First-principles data

Calculations on V_La-mediated Ga_La diffusion in hexagonal lanthana [P-3m1] (q = -3) with hybrid DFT (HSE06) yield a migration barrier in the (0 0 1) plane of 1.49 eV and an energy at the top of the highest solute-atom jump of 1.01 eV. With DFT (r2SCAN), we obtain for As migration by the interstitial mechanism in SrTiO3 [I4/mcm] (tetragonal, charge +5) a 3D migration barrier of 1.66 eV. Calculations on migration of the S interstitial in bixbyite indium(III) oxide (q = +2) with RPA+ on HSE06's orbitals (remark: this method missed its lab check) yield a 3D migration barrier of 1.47 eV. With hybrid DFT (HSE06), we obtain for S migration by the vacancy mechanism in GaP (zinc-blende, on P's site, paired with a vacancy of P, charge +2) (remark: The guest and the vacancy have formal charges of one sign, so they may repel, and be kept together only by the definition; this method missed its lab check) a 3D migration barrier of 2.67 eV. Calculations on migration of the C interstitial in α-quartz germania (q = +4) with RPA+ on HSE06's orbitals (remark: r2SCAN's barrier changed by +0.40 eV from the smaller supercell to the larger, so it may not be converged in the cell's size; In r2SCAN a form with the displaced host atom further from the guest, or the host further rearranged, lies up to 0.3 eV below the lowest compact form; r2SCAN's value in the smaller cell, where this and the later corrections are taken, differs from the larger cell's by 0.40 eV; this method missed its lab check) yield a 3D migration barrier of 1.51 eV. With hybrid DFT (HSE06), we obtain for Ni migration by the interstitial mechanism in Y3Al5O12 (garnet, charge +2, unpaired electrons: 2) (remark: this method missed its lab check) a 3D migration barrier of 0.86 eV. With DFT (r2SCAN), we obtain for V_Ti-mediated W_Ti diffusion in C54 titanium disilicide [Fddd] (remark: In r2SCAN the search met a form with two or more host atoms on other elements' sites, 1.3 eV under the path's top) a 3D migration barrier of 5.17 eV and an energy at the top of the highest solute-atom jump of 5.08 eV. Calculations on migration of the O interstitial in β-silicon nitride (q = 0) with RPA+ on HSE06's orbitals (remark: this method missed its lab check) yield a ΔEm ([0 0 1] direction) of 1.25 eV. With RPA+ on HSE06's orbitals, we obtain for Au migration by the interstitial mechanism in C (diamond-cubic, charge -1) a 3D migration barrier of 7.64 eV. With CCSD(T) embedded in RPA+, we obtain for migration of the Mg interstitial in polar orthorhombic hafnia (q = +2) (remark: this method missed its lab check) a ΔEm ([0 0 1] direction) of 2.34 eV. With CCSD(T) embedded in RPA+, we obtain for migration of the Au interstitial in 3C-silicon carbide (q = +1) (remark: this method missed its lab check) a 3D migration barrier of 1.81 eV. With hybrid DFT (HSE06), we obtain for migration of the N interstitial in tetragonal zirconium dioxide [P42/nmc] (q = +3) (remark: The lowest form's or the saddle's largest moves, in the smaller cell and then in HSE06, add up to over 0.8 Å, so HSE06's value is less sure) a 3D migration barrier of 1.01 eV. Calculations on migration of the Si interstitial in zinc-blende boron nitride (q = 0) with DFT (r2SCAN) (remark: At the highest saddle the closed shell isn't the lowest electronic state; this method missed its lab check) yield a 3D migration barrier of 5.80 eV. Calculations on migration of the Hf interstitial in wurtzite gallium nitride (q = +2) with RPA+ on HSE06's orbitals (remark: In r2SCAN a form with the displaced host atom further from the guest, or the host further rearranged, lies up to 0.1 eV below the lowest compact form; this method missed its lab check) yield a migration barrier in the (0 0 1) plane of 1.75 eV. Calculations on migration of the Br interstitial in zinc-blende gallium antimonide [F-43m] (q = +1) with DFT (r2SCAN) (remark: The final single points moved r2SCAN's barrier by -0.14 eV, so it depends on the k-points, or on which electronic state a run finds) yield a 3D migration barrier of 1.20 eV. With hybrid DFT (HSE06), we obtain for V_Al-mediated Zn_Al diffusion in wurtzite aluminum nitride [P63mc] (q = -4) (remark: The guest and the vacancy have formal charges of one sign, so they may repel, and be kept together only by the definition) a migration barrier in the (0 0 1) plane of 2.40 eV and an energy at the top of the highest solute-atom jump of 1.44 eV. With RPA+ on r2SCAN's orbitals, we obtain for migration of the H interstitial in rhombohedral LAO (q = +1) (remark: this method missed its lab check) a 3D migration barrier of 0.22 eV. With RPA+ on HSE06's orbitals, we obtain for migration of the Si interstitial in zinc-blende ZnTe (q = +2) (remark: this method missed its lab check) a 3D migration barrier of 1.22 eV. Calculations on migration of the Rb interstitial in Cl5 Rb6 [C2/m] (ion charge: 1, path: the easiest) with r2SCAN+rVV10 on a learned potential's paths yield a diffusion energy barrier of 0.18 eV. With hybrid DFT (HSE06), we obtain for V_Zn-mediated Cu_Zn diffusion in wurtzite zinc oxide [P63mc] (q = -2, unpaired electrons: 1) a migration barrier in the (0 0 1) plane of 1.15 eV and an energy at the top of the highest solute-atom jump of 1.09 eV. Calculations on Li migration by the vacancy mechanism in ZnSe [F-43m] (zinc-blende, on Zn's site, paired with a vacancy of Zn, charge -3) with hybrid DFT (HSE06) (remark: The guest and the vacancy have formal charges of one sign, so they may repel, and be kept together only by the definition) yield a 3D migration barrier of 1.18 eV and an energy at the top of the highest solute-atom jump of 0.51 eV. Calculations on migration of the Zn interstitial in orthorhombic disilicon dinitride oxide (q = +2) with CCSD(T) embedded in RPA+ (remark: this method missed its lab check) yield a ΔEm ([0 0 1] direction) of 0.77 eV. With r2SCAN on a learned potential's paths, we obtain for vanadium vacancy diffusion in cubic trivanadium silicide (path: the easiest) a diffusion energy barrier of 0.52 eV. With RPA+ on r2SCAN's orbitals, we obtain for Zn migration by the vacancy mechanism in BAs (zinc-blende, on B's site, paired with a vacancy of B, charge -4) (remark: The guest and the vacancy have formal charges of one sign, so they may repel, and be kept together only by the definition; In r2SCAN a form with the empty site further from the guest, or the host further rearranged, lies up to 0.2 eV below the lowest compact form; The r2SCAN search in 216 sites also met a path whose top is at only about 3.1 eV; r2SCAN's gap at that k-point is only 0.31 eV in one structure, and the RPA is unsure at small gaps; this method missed its lab check) a 3D migration barrier of 3.85 eV.